* free-standing HfO2 slab (parent phase: tetragonal P42/nmc, orientation: (001), cation layers: 6), Miller indices referred to a 3.6 × 3.6 × 5.2 Å cell, 2 HCl adsorbed per 25 Å² surface cell on each side: HSE06 on r2SCAN+rVV10 geometries (remark: this method missed its lab check; sensitive to the arrangement of H; the k-mesh can miss a band edge) average bulk-referenced IP of the two surfaces 9.96 eV